monolayer SnGeSSe in the SnS structure (Ge, Se above, Sn, S below), in a form with the polar displacement turned along the zigzag axis, on the polar form's lattice
functional: r²SCAN+rVV10
remark: not checked against measurements
energy referenced to the polar state: 294.94 meV per 4-atom cell